At the rev-vdW-DF2 level, ZnGeO2 (P4mm) (on the lattice of PtGeO2) (remark: doubtful) shows a hole mass (harmonic mean over directions) of 0.680 m_e.
At the GGA-PBE level, YScInAlO6 (R3) (-1.5% uniaxial strain along [1-100]) (remark: doubtful) shows a hole mass (harmonic mean over directions) of 1.763 m_e.
At the MS2 level, SnC (F-43m) (on the lattice of TiC) shows a hole mass (harmonic mean over directions) of 0.274 m_e.
According to GLLB-SC, SiGe3O8 (C2) (-2% uniaxial strain along [010]) has a hole mass (harmonic mean over directions) of 3.014 m_e.
According to GGA-PBE, Rb2Sn2O3 (R-3m) (on the lattice of K2Sn2O3) has a hole mass (harmonic mean over directions) of 0.196 m_e.
At the GGA-PBEsol level, Zn3CdSn2O8 (Pm) (-1.2% uniaxial strain along [001]) shows a hole mass (harmonic mean over directions) of 1.305 m_e, an energy relative to the unstrained cell of 0.662 meV/atom and a uniaxial stress, positive in tension of -1.496 GPa.
At the GGA-PBEsol level, KLaTi2O6 (P4/mmm) (remark: doubtful) shows a hole mass (harmonic mean over directions) of 1.408 m_e.
According to LDA (VWN), 1T-SnSSe (+1.5% biaxial strain in the (0001) plane, other dimensions held) has a hole mass (harmonic mean over directions) of 0.528 m_e.